Simulation summary

Within r2SCAN, LaCdTl (#194) is found to have a colour CIELAB (L*) of 79, a colour CIELAB (a*) of -3, a colour CIELAB (b*) of 9 and a colour CIELAB (C*) of 9.
Within r2SCAN, Y2Pd6B (#166) is found to have a colour CIELAB (L*) of 77, a colour CIELAB (a*) of 0.00, a colour CIELAB (b*) of 2 and a colour CIELAB (C*) of 2.
GdPt3 (#221) was studied in r2SCAN, where its colour CIELAB (L*) equals 80, its colour CIELAB (a*) equals -5, its colour CIELAB (b*) equals -7 and its colour CIELAB (C*) equals 9.
Y4PtAg3 (#123) was studied in r2SCAN, where its colour CIELAB (L*) equals 71, its colour CIELAB (a*) equals 4, its colour CIELAB (b*) equals 11 and its colour CIELAB (C*) equals 12.
Within r2SCAN, SrHf2Pt2 (#139) is found to have a colour CIELAB (L*) of 69, a colour CIELAB (a*) of 1, a colour CIELAB (b*) of -3 and a colour CIELAB (C*) of 3.
Pd6Cu2Sn (#12) was studied in r2SCAN, where its colour CIELAB (L*) equals 84, its colour CIELAB (a*) equals 0.00, its colour CIELAB (b*) equals 5 and its colour CIELAB (C*) equals 5.
Within r2SCAN, Ni5Pd4 (#139) is found to have a colour CIELAB (L*) of 87, a colour CIELAB (a*) of -2, a colour CIELAB (b*) of 7 and a colour CIELAB (C*) of 8.
LaPt4Ga (Cmmm) was studied in r2SCAN, where its colour CIELAB (L*) equals 81, its colour CIELAB (a*) equals -1, its colour CIELAB (b*) equals 3 and its colour CIELAB (C*) equals 3.
TmNiC2 (#38) was studied in r2SCAN, where its colour CIELAB (L*) equals 70, its colour CIELAB (a*) equals 1, its colour CIELAB (b*) equals 10 and its colour CIELAB (C*) equals 10.
Ba3Zn2Sn7 (#65) was studied in r2SCAN, where its colour CIELAB (L*) equals 81, its colour CIELAB (a*) equals 0.00, its colour CIELAB (b*) equals 5 and its colour CIELAB (C*) equals 5.
Y3Zr3NiTe2 (#189) was studied in r2SCAN, where its colour CIELAB (L*) equals 72, its colour CIELAB (a*) equals 8, its colour CIELAB (b*) equals 0.00 and its colour CIELAB (C*) equals 8.
La2Ir5AlB2 (#127) was studied in r2SCAN, where its colour CIELAB (L*) equals 74, its colour CIELAB (a*) equals -1, its colour CIELAB (b*) equals 3 and its colour CIELAB (C*) equals 3.
Within r²SCAN+rVV10, SrVP (#129) is found to have a colour CIELAB (L*) of 69, a colour CIELAB (a*) of 4, a colour CIELAB (b*) of 3 and a colour CIELAB (C*) of 5.
W2C (#58) was studied in r2SCAN, where its colour CIELAB (L*) equals 79, its colour CIELAB (a*) equals 4, its colour CIELAB (b*) equals 5 and its colour CIELAB (C*) equals 6.
Within r2SCAN, Sr2Pt4Sn3Sb (#115) is found to have a colour CIELAB (L*) of 82, a colour CIELAB (a*) of -1, a colour CIELAB (b*) of 12 and a colour CIELAB (C*) of 12.
Within r2SCAN, Zr5SnGe2 (#140) is found to have a colour CIELAB (L*) of 73, a colour CIELAB (a*) of 0.00, a colour CIELAB (b*) of 3 and a colour CIELAB (C*) of 3.